First-principles data

MACE-MPA-0 (machine-learned potential) run on TaVPt2Al2 (P-4m2) finished: elastic stiffness coefficient c44 = 34.59 GPa, VRH Poisson's ratio = 0.395, speed of sound (longitudinal, polycrystalline) = 4.267 km/s, transverse elastic wave velocity in the polycrystal = 1.776 km/s, θD from elastic constants = 229.0 K
TASK run on BeCdSi2As4 (I-4) finished: harmonic mean of the directional hole effective masses = 0.245 m_0
PBEsol run on Ga2AlP3 (I-4m2), -0.75% biaxial strain in the (001) plane finished: V/N = 20.1 A^3/atom
HSE06 run on NiAs-type PtSn (P63/mmc, No. 194), +0.8% biaxial strain in the (11-20) plane (remark: without LO-TO splitting) finished: highest-frequency Γ mode without LO–TO splitting = 186 cm⁻¹
PBEsol run on BaHfBi2 (R-3m, No. 166), +1% biaxial strain in the (0001) plane finished: V/N = 33.1 A^3/atom
PBEsol run on indium orthovanadate-V, -0.75% biaxial strain in the (100) plane finished: low-frequency dielectric constant = 33.9
HSE06 run on barium aluminum niobate (Fm-3m, No. 225), at 1.5 GPa finished: calculated Eg^dir = 4.480 eV
LDA run on Al4TiO8 (C2/m, No. 12) (remark: doubtful: it includes the strain energy of another functional's geometry) finished: E_f = -3.35 eV per atom